CrAg3S4 (space group P-43m) was studied in HSE06 hybrid DFT (remark: doubtful; without LO-TO splitting), where its highest-frequency Γ mode without LO–TO splitting equals 393 cm^-1.
Mo3Cu (space group P2/m) was studied in PET-OMat-S (machine-learned potential), where its bulk elastic modulus equals 213 GPa.
Within MACE-MPA-0+D3(BJ) (machine-learned potential), BeCd2O3 (space group Imm2) is found to have a volume per atom of 12.5 Å^3/atom.
Within DFT (PBEsol), Ga3AlPBiAs2 (space group Pm) is found to have a heat of formation of -0.22 eV atom⁻¹.
Within DFT-LDA, Ta2Al (space group P63/mmc) is found to have an electronic density of states near the Fermi level (within about 0.2 eV) of 0.649 states/eV per atom.
Within HSE06 hybrid DFT, Cu5Sn (space group C2/m) is found to have a volume per atom of 13.6 Å^3/atom.
Within rev-vdW-DF2, ScNbSn (space group P4/nmm) is found to have an electronic density of states near the Fermi level (within about 0.4 eV) of 0.822 states/eV per atom.
SrAs3 (space group C2/m) was studied in HISS, where its volume per atom equals 25.7 Å^3/atom.